Simulation summary

1. hexagonal Nb₄SiC₂P in P-6m2, As substitutional on Si, 1 in 4: PET-OMAD-S (machine-learned potential) substitution energy -0.31 eV
2. Hf₂TiSe₂Te₄, As substitutional on Te (next to 3 Hf) in a sheet, 1 in 12: DFT-PBEsol substitution energy 0.91 eV
3. tetragonal WFe₂Al in P4/mmm, In substitutional on Al, 1 in 8: SevenNet-0 (machine-learned potential) substitution energy 1.71 eV
4. tetragonal CaMgLaAg in P4mm, Li substitutional on Mg, 1 in 8: r2SCAN+SOC (remark: doubtful: it includes the strain energy of another functional's geometry) substitution energy 0.22 eV
5. RuCu3Al8 in Pm-3m, Li substituting for Cu, 1 in 6: r2SCAN+SOC substitution energy 1.31 eV
6. orthorhombic Au₃Cu₁₃ in Amm2, Ag substitutional on Au (next to 2 Au and 10 Cu), 1 in 6: r2SCAN+SOC (remark: doubtful: it includes the strain energy of another functional's geometry) substitution energy 0.44 eV
7. MAX-phase V₂GaC, Br substitutional on C, 1 in 8: PET-MAD-S 1.6 (machine-learned potential) substitution energy 5.22 eV
8. monoclinic scandium disilicide in C2/c, Lu substitutional on Sc, 1 in 16: DFT-HSE06 substitution energy 0.23 eV
9. triclinic WTi₂VC₄ in P-1, Cr substitutional on W, 1 in 4: r2SCAN+rVV10 (remark: doubtful: it includes the strain energy of another functional's geometry) substitution energy 0.23 eV
10. double perovskite Cs₂NaTbCl₆, Br substitutional on Cl, 1 in 18: DFT-PBEsol substitution energy 0.47 eV
11. tetragonal ZrTaCoSi₂ in I-4m2, Pt substitutional on Co, 1 in 5: DFT-PBEsol substitution energy -0.31 eV
12. hexagonal Bi₂Si₃O₉ in P6₃/m, Ir substitutional on Bi, 1 in 4: DFT-HSE06 (remark: doubtful: it includes the strain energy of another functional's geometry) substitution energy 4.22 eV
13. tetragonal LaRu₂Ga₂ in I4/mmm, Pt substitutional on Ru, 1 in 10: BEEF-vdW (remark: doubtful: it includes the strain energy of another functional's geometry) substitution energy -1.66 eV
14. GdFeO3-type YVO₃, Cl substitutional on O (5-fold site), 1 in 24: DFT-r2SCAN substitution energy 4.06 eV
15. trigonal Hf₅TiC₃N₃ in P3m1, B substitutional on N (site 2 of 3), 1 in 9: DFT-HSE06 substitution energy 1.89 eV
16. hexagonal Ba₄SrIn₆ in P-6m2, Ga substitutional on In (10-fold site), 1 in 18: DFT-HSE06 substitution energy 0.10 eV
17. D019 Ti₃Sn in P6₃/mmc, Ni substitutional on Sn, 1 in 6: mBEEF substitution energy 1.46 eV
18. stannite-type copper cadmium tin selenide, As substitutional on Se, 1 in 16: DFT-PBEsol substitution energy 0.97 eV
19. rhombohedral MgSn₂ in R32, Mn substitutional on Mg, 1 in 8: DFT-PBEsol substitution energy 1.30 eV
20. tetragonal Co₂WSi₃ in P-4m2, Mo substitutional on W, 1 in 4: DFT-r2SCAN substitution energy -0.27 eV
21. Ge3Bi2Te6 in Cm, Se substituting for Te (site 4 of 6), 1 in 18: DFT (LDA) (remark: doubtful: it includes the strain energy of another functional's geometry) substitution energy -0.35 eV
22. tetragonal SrCuGe in P4/nmm, Ni substitutional on Cu, 1 in 8: DFT-r2SCAN substitution energy -0.06 eV
23. orthorhombic Ti₃ZnN in Cmcm, C substitutional on N, 1 in 6: MS1 (remark: doubtful: it includes the strain energy of another functional's geometry) substitution energy 1.96 eV
24. HfZrInAl in P4mm, Fe substituting for Al, 1 in 8: PET-OMat-S (machine-learned potential) substitution energy 0.84 eV